First-principles data

Q: What does HSE06 give for Ti₄MoWP₄ in P4/m, tetragonal?
A: The E_f is -1.01 eV/atom.

Q: What does PET-MAD-S 1.6 (machine-learned potential) give for YScTe₄ in C2/c, monoclinic?
A: The E_f is -1.29 eV/atom.

Q: What does LDA give for BaSrSH2 in C2/m (remark: doubtful: it includes the strain energy of another functional's geometry)?
A: The E_f is -1.25 eV/atom.

Q: What does HSE06 give for Y6Rh2Al5InGe4 in Amm2 (remark: doubtful: it includes the strain energy of another functional's geometry)?
A: The E_f is -1.00 eV/atom.

Task: estimate the r2SCAN result for Sr₂Sb₂O₂Se₃ in C2/m, monoclinic.
Answer: E_f -1.70 eV/atom

Task: estimate the LDA result for Ru₆Al₄SiGe in C2/m, monoclinic (remark: doubtful: it includes the strain energy of another functional's geometry).
Answer: E_f -0.63 eV/atom

Q: What does r2SCAN give for Li2PbGeS3Se in Cm (remark: doubtful: it includes the strain energy of another functional's geometry)?
A: The E_f is -0.94 eV/atom.

Task: estimate the SevenNet-0 (machine-learned potential) result for BaCuSn in C2/m, monoclinic (remark: doubtful: it relaxed to a cell whose proportions differ from the given one's by over 8%).
Answer: E_f -0.47 eV/atom

Q: What does MACE-MPA-0 (machine-learned potential) give for BaSr in Fd3̄m, cubic?
A: The E_f is 0.01 eV/atom.

Q: What does RPA@r2SCAN give for TiAg₄Al in Cmmm, orthorhombic?
A: The E_f is -0.03 eV/atom.

Task: estimate the PBEsol result for RbHg₂InTe₄ in I222, orthorhombic.
Answer: E_f -0.38 eV/atom

Q: What does r2SCAN give for Ta6Ru5Rh in C2/m?
A: The E_f is -0.43 eV/atom.